DFT results

formula, space group, system, functional, remark, quadrupole coupling constant eQV_zz/h for titanium-47 [MHz]
rutile TiO2, P42/mnm, "cobalt-for-titanium substitution (Co_Ti), charge -1, spin 2, about D2h symmetry, nucleus: Ti with 6 O at 1.90 to 1.99 Å, 2.93 Å from the atom with the most spin, mean of 2 alike", DD-PBE0 on HSE06 geometries, "not checked against measurements; the ground state is unsure; the sign means little, as η is near 1", 17.1